AuMnZr (C2/m) (-3% biaxial strain parallel to (010), zero out-of-plane strain) was studied in PBEsol (remark: doubtful), where its strain energy Es equals 32.05 meV atom⁻¹.
Within MACE-MPA-0 (machine-learned potential), Zr2CN (C2/m) (uniaxially strained by -2.4% along [010]) is found to have a strain energy Es of 9.101 meV atom⁻¹ and a tension-positive uniaxial stress of -9.507 GPa.
rock-salt HfN (Fm-3m) (+2.4% biaxial strain in the (111) plane) was studied in PBEsol (remark: doubtful), where its strain energy Es equals 17.28 meV atom⁻¹.
Within PBEsol, 2H-AlAgO2 ((0001) plane strained biaxially by +0.5%) is found to have a strain energy Es of 0.497 meV atom⁻¹ and an average in-plane stress (tensile positive) of 1.791 GPa.
In3Ag6Au5 (P3m1) ((0001) plane strained biaxially by -1.5%) was studied in PBEsol (remark: doubtful), where its strain energy Es equals 3.502 meV atom⁻¹.
Within PET-OMat-S (machine-learned potential), Ga4N2PAs (Pm) ((010) plane strained biaxially by +0.8%) is found to have a strain energy Es of 1.219 meV atom⁻¹ and an average in-plane stress (tensile positive) of 1.407 GPa.
A free-standing 2D crystal of MoSeTe (uniaxially strained by +3% along a shortest lattice vector, transverse dimensions unchanged) was studied in PET-OMAD-S (machine-learned potential), where its strain energy Es equals 8.718 meV atom⁻¹ and its σ2D (uniaxial, tensile positive) equals 2.777 N/m.
Within rev-vdW-DF2, ordered W0.5Mo0.5Te2 (P-6m2) ((0001) plane strained biaxially by +3%) (remark: doubtful) is found to have a strain energy Es of 20.30 meV atom⁻¹.
Ga2AlSbAs2 (P3m1) (+3% biaxial strain parallel to (10-10), zero out-of-plane strain) was studied in PBEsol, where its strain energy Es equals 19.05 meV atom⁻¹ and its average in-plane stress (tensile positive) equals 3.975 GPa.
Ba2ZrTiO6 (Pmm2) (+1.5% uniaxial strain along [001]) was studied in r2SCAN, where its strain energy Es equals 1.551 meV atom⁻¹ and its tension-positive uniaxial stress equals 2.529 GPa.
Within PET-OMAD-S+D3(BJ) (machine-learned potential), MoSTe (R3m) ((0001) plane strained biaxially by -3%) is found to have a strain energy Es of 28.46 meV atom⁻¹ and an average in-plane stress (tensile positive) of -7.875 GPa.
pyrite-type RuTe2 ((001) plane strained biaxially by +2%) was studied in r2SCAN, where its strain energy Es equals 15.46 meV atom⁻¹ and its average in-plane stress (tensile positive) equals 5.324 GPa.
Within PBEsol, ordered W0.5Mo0.5O3 (P4/nmm) ((110) plane strained biaxially by +0.5%) is found to have a strain energy Es of 0.763 meV atom⁻¹ and an average in-plane stress (tensile positive) of 1.851 GPa.
Within PET-MAD-S 1.6+D3(BJ) (machine-learned potential), ordered MoSSe0.5Te0.5 (P3m1) (uniaxially strained by +1% along [11-20]) is found to have a strain energy Es of 1.066 meV atom⁻¹ and a tension-positive uniaxial stress of 1.692 GPa.
Within rigid-ion Morse (force field), TiBaO3 (Amm2) ((010) plane strained biaxially by +2%) (remark: doubtful) is found to have a strain energy Es of 10.66 meV atom⁻¹ and an average in-plane stress (tensile positive) of 6.445 GPa.
Within r2SCAN, a free-standing 2D crystal of ZrS2 (strained +2% along both in-plane axes) is found to have a strain energy Es of 8.715 meV atom⁻¹ and an average in-plane stress (tensile positive) of 1.806 N/m.
CdI2-type HfS2 (uniaxially strained by +2% along [1-100]) was studied in MACE-MPA-0+D3(BJ) (machine-learned potential), where its strain energy Es equals 3.784 meV atom⁻¹ and its tension-positive uniaxial stress equals 2.787 GPa.
GaIn2As3 (P3m1) ((0001) plane strained biaxially by +1.5%) was studied in PBEsol, where its strain energy Es equals 4.299 meV atom⁻¹ and its average in-plane stress (tensile positive) equals 1.681 GPa.
Within r2SCAN, MgTe (Fm-3m) (+1.5% biaxial strain in the (001) plane) is found to have a strain energy Es of 3.441 meV atom⁻¹ and an average in-plane stress (tensile positive) of 1.459 GPa.
Sc2YLaO6 (P-3m1) (+2.25% biaxial strain parallel to (0001), zero out-of-plane strain) was studied in PET-OMat-S (machine-learned potential), where its strain energy Es equals 14.40 meV atom⁻¹ and its average in-plane stress (tensile positive) equals 6.691 GPa.
Within r2SCAN, cubic BiRb3 (uniaxially strained by +1.5% along [111], zero transverse strain) is found to have a strain energy Es of 0.819 meV atom⁻¹ and a tension-positive uniaxial stress of 0.375 GPa.
Within MACE-MPA-0 (machine-learned potential), PtIr3GeSi3 (Pm) (+1.6% uniaxial strain along [010]) is found to have a strain energy Es of 1.540 meV atom⁻¹ and a tension-positive uniaxial stress of 2.070 GPa.
CuGaBr4 (C2/m) (-0.5% uniaxial strain along [010]) was studied in SevenNet-l3i5+D3(BJ) (machine-learned potential), where its strain energy Es equals 0.074 meV atom⁻¹ and its tension-positive uniaxial stress equals -0.224 GPa.
ordered InP0.6As0.4 (I-4m2) (uniaxially strained by +1% along [100]) was studied in PBE, where its strain energy Es equals 0.618 meV atom⁻¹ and its tension-positive uniaxial stress equals 0.734 GPa.